Simulation summary

When the KTaO3–K0.5Ag0.5Ta0.5Nb0.5O3 heterointerface, (001) orientation, at the in-plane lattice constant of NdScO3 is calculated with a dielectric-dependent hybrid+SOC (remark: this method failed a lab check: barrier for electrons), the electron barrier from KTaO3 into K0.5Ag0.5Ta0.5Nb0.5O3 is -0.298 eV.